{"compound": "P at the Σ5 (001) twist grain boundary in fcc Rh", "system": "most stable site, one solute atom per 0.72 nm²", "method": "r2SCAN meta-GGA", "distance from the P solute to the nearest Rh atom [Å]": 2.18, "Bader charge of the phosphorus solute [e]": 0.19, "Voronoi polyhedral volume of the P solute atom [Å3]": 10.3}